Within mBEEF, MnFe3Co (I4mm) is found to have a DOS within ~0.4 eV of E_F of 0.607 states/eV per atom, a spin polarization near the Fermi level of 5.35 % and a maximum spin magnetic moment on a single atom of 2.772 μ_B.
Within r2SCAN, a (10-10) slab of ZrNi3Zn2 (P-3m1) (7.2 Å slab) is found to have a calculated energy band gap of 0.00 eV.
Within PBEsol, the (11-20) surface of Hg2ZnSe3 (P3m1) (4.2 Å film) is found to have a calculated energy band gap of 1.45 eV.
Na2PtI6 (R-3) was studied in LDA (VWN), where its calculated energy band gap equals 0.94 eV.
N substituting for O (next to 1 Si) in HfTi2SiO8 (P2) (1 in 16) was studied in r2SCAN, where its calculated largest energy gap near the Fermi level equals 1.804 eV and its calculated energy gap between occupied and unoccupied states equals 1.804 eV.
Pd2Sn (Pnma) was studied in HSE06, where its DOS within ~0.4 eV of E_F equals 0.273 states/eV per atom.
Within PBEsol, a (10-10) slab of Ti2Cu3Si (P6_3/mmc) (4.2 Å slab) is found to have an average nearest-neighbor distance of 2.432 Å, a vertical distance between the film's topmost and bottommost nuclei of 2.841 Å and a shortest interatomic distance of 2.356 Å.
The (010) surface of Rb2TiF5 (Immm) (12.6 Å film) was studied in HSEsol, where its magnetization M equals 0.12 Bohr magnetons per atom.
Within r2SCAN+SOC, Y3PdAg2 (P4/mmm) is found to have a DOS within ~0.2 eV of E_F of 0.673 states/eV per atom.
Within r2SCANh, Cs substituting for Ba (site 2 of 2) in Ba3W2O9 (R-3m) (1 in 6) is found to have a calculated largest energy gap near the Fermi level of 3.376 eV, a calculated energy gap between occupied and unoccupied states of 0.000 eV, a net spin magnetization integrated over the cell of 1 μ_B and a maximum spin magnetic moment on a single atom of 0.292 μ_B.
A (010) slab of SrPb4Se5 (Immm) (6.1 Å slab) was studied in r2SCAN, where its calculated energy band gap equals 1.63 eV.
Within HISS, a neutral Ti vacancy (next to 1 Al, 1 Nb, 8 Ru and 4 Ti) in Ti3Nb2Ru6Al (Pmm2) (24-atom cell) (remark: doubtful: the average over energy may be far from the value at the Fermi level itself, and can even change the other way) is found to have a DOS within ~0.4 eV of E_F of 0.211 states/eV per atom.